Simulation summary

4H-SiC (space group P6_3mc, #186), B substituting for C (BC), 4H, C(k) site, neutral charge state, 1 unpaired electron | hybrid DFT (HSE06) (remark: rough, as its electronic state depends on the k-points; the force constants are rough) | radial force constant of the shortest B–Si pair 14.2 eV/Å² | bond-stretching force constant between boron and each of its 2nd to 3rd closest silicon atoms 9.1 eV/Å² | B–Si stretching force constant for the 4th nearest Si atom 8.1 eV/Å²